First-principles data

| Compound | Symmetry | Case | Theory | Mean radial shift ⟨Δr⟩ of the defect's first neighbours (negative if inward) [Å] | Largest atomic shift in the host crystal [Å] |
|---|---|---|---|---|---|
| cubic Cu<sub>7</sub>Rh | Fm-3m | neutral copper on the rhodium site (CuRh), cell size N<sub>atoms</sub> = 32 | r2SCAN | -0.023 | 0.023 |
| In3GaSb4 | C2 | neutral Sb vacancy (site 2 of 2), 24-atom cell | r2SCAN | 0.134 | 0.475 |
| triclinic Al<sub>2</sub>As<sub>4</sub>Ga<sub>5</sub>Sb<sub>3</sub> | P1 | neutral arsenic-site vacancy (VAs) (site 2 of 4), cell size N<sub>atoms</sub> = 42 | r2SCAN | -0.198 | 0.704 |
| Sc2MoGa5 | I4mm | neutral Mo-on-Ga antisite (10-fold site), 32-atom cell | r2SCAN | -0.004 | 0.176 |